r²SCAN ΔSCF on r²SCAN+rVV10 geometries run on fluorine-passivated Si(100)-2×1 surface with a single F on every dimer atom, Si atom (in SiH2; bonded to 2 H, and to F and Si of the surface) of reacted Si2H6 (split into H4Si (with no bond to the surface) and FH2Si (with F from the slab, on Si)), at a coverage of 0.85/nm² (remark: its lab check passed, but had no case like this; other products may be lower) finished: core-level Si 2p3/2 binding energy (from the vacuum level of the adsorbate-free surface, calibrated to one measured line) = 107.16 eV, core-level Si 2p3/2 binding-energy shift (relative to the substrate's own line) = 1.61 eV, initial-state part of the Si 2p3/2 shift (relative to the substrate's own line) = 0.25 eV, final-state (screening) part of the Si 2p3/2 shift (relative to the substrate's own line) = 1.36 eV